DFT results

solid In2(mmp)2(Me)4 (molecular crystal in the P21/c structure, primitive cell of 2 formula units) was studied in PBE0-D4//rev-vdW-DF2 (remark: the same calculation in rev-vdW-DF2 missed its lab check on differences between like compounds; melting and decomposition are ignored; this method overstates metal-organics' vapor pressures, on average over tenfold), where its log10 of the vapor pressure in Pa (25 °C) equals -0.2, its log10 of the vapor pressure in Pa (75 °C) equals 2.3, its log10 of the vapor pressure in Pa (125 °C) equals 4.2, its log10 of the vapor pressure in Pa (175 °C) equals 5.7 and its sublimation temperature at a vapor pressure of 1 Torr equals 344 K.
solid Fe(C6H8P)(C5H5) (C6H8P has SMILES PCc1cc[cH-]c1) (molecular crystal, space group P21/c, 4 formula units per primitive cell) was studied in r²SCAN+rVV10//rev-vdW-DF2 (remark: the same calculation in rev-vdW-DF2 missed its lab check on differences between like compounds; melting and decomposition are ignored), where its log10 of the vapor pressure in Pa (25 °C) equals -0.8, its log10 of the vapor pressure in Pa (75 °C) equals 1.6, its log10 of the vapor pressure in Pa (125 °C) equals 3.3 and its sublimation temperature at a vapor pressure of 1 Torr equals 363 K.
solid Hg(S2CNMe2)2 (molecular crystal in the C2/c structure, primitive cell of 2 formula units) was studied in PBE0-D4//rev-vdW-DF2 (remark: the same calculation in rev-vdW-DF2 missed its lab check on differences between like compounds; melting and decomposition are ignored; this method overstates metal-organics' vapor pressures, on average over tenfold; the molecule's bonding changes as it leaves the crystal; a very soft mode may overstate the entropy and pressure), where its log10 of the vapor pressure in Pa (25 °C) equals -8.1, its log10 of the vapor pressure in Pa (175 °C) equals 0.8, its log10 of the vapor pressure in Pa (225 °C) equals 2.6, its log10 of the vapor pressure in Pa (275 °C) equals 4.0 and its sublimation temperature at a vapor pressure of 1 Torr equals 484 K.
Within rev-vdW-DF2, solid Cr(C10H10)(CO)3 (C10H10 has SMILES CC1=Cc2ccccc2C1) (crystal of discrete molecules, P212121, 4 f.u. per primitive cell) (remark: this method missed its lab check on differences between like compounds; melting and decomposition are ignored; this method overstates metal-organics' vapor pressures, on average over tenfold; this functional's sublimation energies depend on the pseudopotentials) is found to have a log10 of the vapor pressure in Pa (25 °C) of -3.1, a log10 of the vapor pressure in Pa (75 °C) of -0.3, a log10 of the vapor pressure in Pa (125 °C) of 1.9, a log10 of the vapor pressure in Pa (175 °C) of 3.5 and a sublimation temperature at a vapor pressure of 1 Torr of 406 K.